Calculated properties

crystal; system; theory; remark; quadrupole coupling C_Q of ¹¹⁵In [MHz]
underdense amorphous InGaZnO4 of density 5.24 g/cm³; "In atom (bonded to 6 O; 3.07 Å from the defect) at interstitial H (charge -1; as H on metal; nearest metals Zn at 1.7 Å, Zn at 1.8 Å, In at 3.1 Å, In at 3.4 Å and Zn at 3.7 Å)"; HSE06 on r2SCAN geometries; "such values missed their lab check, which had only other elements; a learned potential made the glass; the structure isn't a minimum in HSE06; usually not the lowest form at this charge; includes a lasting rearrangement of the glass"; -157